Task: estimate the HSE06 hybrid DFT result for orthorhombic BeSnN2 in Pna21, No. 33.
Answer: theoretical Eg (direct) 2.56 eV

Q: What does HSE06 hybrid DFT give for TmZrPtAgSn2 in R3m (remark: 4f levels left out)?
A: The theoretical Eg (direct) is 1.54 eV and the theoretical Eg (with SOC) is 0.41 eV.